{"formula": "excess helium atom in a-Ti₄₂Si₈N₅₀", "case": "one supercell, highest-energy transition state of the easiest percolating path, with Ti atoms at 1.88, 1.96 and 2.07 Å", "xc": "r2SCAN meta-GGA", "remark": "a learned potential made the glass; no mode is imaginary here, as the unstable one also moves the host", "vibrational frequency of He in the fixed host (lowest of three modes) [cm⁻¹]": 473, "vibrational frequency of He in the fixed host (middle of three modes) [cm⁻¹]": 569, "vibrational frequency of He in the fixed host (highest of three modes) [cm⁻¹]": 673}